formula, symmetry, system, theory, remark, formation energy per atom [eV/atom]
YPdScO4, "I4mm, No. 107", -, GGA-PBE, -, -2.5
PbLaAlO4, I4mm, -, r2SCAN+rVV10, -, -3.0
GaB5N4P2, Amm2, -, MACE-MPA-0 (machine-learned potential), doubtful: it includes the strain energy of another functional's geometry, -0.2
ordered Sn0.5Ge1.5SiN4, "Pm, No. 6", -, GGA-PBE, doubtful, -0.3
NbWS4, Cm, -, SCAN, doubtful: it includes the strain energy of another functional's geometry, -1.0
hexagonal BaZrSe3, P63/mmc, -, GGA-PBE, -, -1.6
ordered GaP0.5Sb0.5, "P-4m2, No. 115", "P-4m2 ordered phase, 50% dissimilar pairs", GGA-PBEsol, -, -0.2
WSiC2, "P-4m2, No. 115", -, SCAN, -, 0.5
Mg2Cd2CaZnO6, "Cm, No. 8", -, GGA-PBEsol, -, -1.9
A15 Nb3Ga, "Pm-3n, No. 223", -, GGA-PBEsol, -, -0.2
TaNbTiSi6, "P2, No. 3", -, LDA, doubtful: it includes the strain energy of another functional's geometry, -0.6
MnCo2NiAl4, "Cmmm, No. 65", "Cmmm ordered phase, 71% dissimilar pairs", SevenNet-l3i5 (machine-learned potential), -, -0.6